DFT results

[r²SCAN] BaMg5Si3 (space group Cmcm): interband contribution to ε_2 at 3 eV = 25, interband contribution to ε_2 at 5 eV = 5.1